Computed values

Ta4ZnPbC2 in P-6m2 | PET-OMAD-S (machine-learned potential) (remark: without LO-TO splitting) | highest zone-center phonon frequency 672 cm-1
Al23Ta4 in P63/mmc, No. 194 | DFT-r2SCAN (remark: without LO-TO splitting) | highest zone-center phonon frequency 436 cm-1
C10H6Tl2F4N4 in C2/m, No. 12, at 4 GPa | PET-OMat-S+D3(BJ) (machine-learned potential) (remark: without LO-TO splitting) | highest zone-center phonon frequency 3245 cm-1
Cd5Pb2SeTe6 in R3m, No. 160 | MACE-MPA-0 (machine-learned potential) (remark: without LO-TO splitting) | highest zone-center phonon frequency 138 cm-1
Ga2Pt2Zn in P-3m1, No. 164 | DFT-HSE06 (remark: without LO-TO splitting) | highest zone-center phonon frequency 231 cm-1
Au2GaY4Zn in R-3m, No. 166 | PET-OMat-S (machine-learned potential) (remark: without LO-TO splitting) | highest zone-center phonon frequency 152 cm-1
ordered Ga0.8Al0.2P in I-4m2, No. 119 | PET-OMat-S (machine-learned potential) (remark: without LO-TO splitting) | highest zone-center phonon frequency 449 cm-1
Ca2NF in Fd-3m | PET-MAD-S 1.6 (machine-learned potential) (remark: without LO-TO splitting) | highest zone-center phonon frequency 537 cm-1
La2Ni3MnGa4 in P-4m2 | DFT-PBEsol (remark: without LO-TO splitting) | highest zone-center phonon frequency 249 cm-1
Ta3SnC4 in Pm | PET-OMat-S (machine-learned potential) (remark: without LO-TO splitting) | highest zone-center phonon frequency 1094 cm-1
La2Ni3Pt in R-3m, No. 166 | DFT-HSE06 (remark: without LO-TO splitting) | highest zone-center phonon frequency 218 cm-1
BeZn2SeTe2 in P3m1 | DFT-r2SCAN (remark: without LO-TO splitting) | highest zone-center phonon frequency 509 cm-1
C28H30O2S2 in P-1, No. 2, at 4 GPa | r²SCAN+D3(BJ) (remark: without LO-TO splitting) | highest zone-center phonon frequency 3240 cm-1
Al5Hf2Ir in C2/m, No. 12 | PET-OMat-S (machine-learned potential) (remark: without LO-TO splitting) | highest zone-center phonon frequency 363 cm-1
C4H6Cl10Si4 in P-1, No. 2, at 8 GPa | PET-OMAD-S+D3(BJ) (machine-learned potential) (remark: without LO-TO splitting) | highest zone-center phonon frequency 3054 cm-1
TiMoNiGa5 in Pmm2 | PET-OMat-S (machine-learned potential) (remark: without LO-TO splitting) | highest zone-center phonon frequency 293 cm-1
ordered ZnSiP1.5Sb0.5 in C2, No. 5 | DFT-PBEsol (remark: without LO-TO splitting) | highest zone-center phonon frequency 470 cm-1
RhCu7 in P2/m | PET-OMat-S (machine-learned potential) (remark: without LO-TO splitting) | highest zone-center phonon frequency 268 cm-1
BiK2Na in P63/mmc, No. 194 | DFT-PBEsol (remark: without LO-TO splitting) | highest zone-center phonon frequency 146 cm-1
SrCaOsH6 in F-43m | DFT-PBEsol (remark: without LO-TO splitting) | highest zone-center phonon frequency 1915 cm-1
ordered YSc0.5In0.5N2 in C2/m, No. 12 | PET-OMat-S+D3(BJ) (machine-learned potential) (remark: without LO-TO splitting) | highest zone-center phonon frequency 579 cm-1
NiSi2TiV2 in R-3m, No. 166 | PET-OMat-S (machine-learned potential) (remark: without LO-TO splitting) | highest zone-center phonon frequency 371 cm-1
TiFe2Al in P4/mmm, -0.75% biaxial strain in the (100) plane | EAM (force field) (remark: without LO-TO splitting) | highest zone-center phonon frequency 265 cm-1
MgOZn3 in Pm-3m, No. 221 | MACE-MPA-0 (machine-learned potential) (remark: without LO-TO splitting) | highest zone-center phonon frequency 578 cm-1
C3P2V5 in R-3m, No. 166 | PET-OMAD-S (machine-learned potential) (remark: without LO-TO splitting) | highest zone-center phonon frequency 676 cm-1
Cd8Pt in I4/mmm, No. 139 | PET-OMAD-S (machine-learned potential) (remark: without LO-TO splitting) | highest zone-center phonon frequency 150 cm-1
Al2O5Zr in Cmcm, No. 63 | HISS (remark: without LO-TO splitting) | highest zone-center phonon frequency 883 cm-1
Co4In3Mg in P4/mmm, No. 123 | DFT-PBEsol (remark: without LO-TO splitting) | highest zone-center phonon frequency 327 cm-1
ordered Al0.75Ga0.25N in P3m1, No. 156 | MACE-MPA-0 (machine-learned potential) (remark: without LO-TO splitting) | highest zone-center phonon frequency 823 cm-1
Bi3SbSeTe5 in R3m | PET-OMat-S+D3(BJ) (machine-learned potential) (remark: without LO-TO splitting) | highest zone-center phonon frequency 169 cm-1
GeLiZn in P63/mmc, No. 194 | DFT-PBEsol (remark: without LO-TO splitting) | highest zone-center phonon frequency 339 cm-1
N6SSb4 in Pnnm, No. 58 | SevenNet-0 (machine-learned potential) (remark: without LO-TO splitting) | highest zone-center phonon frequency 794 cm-1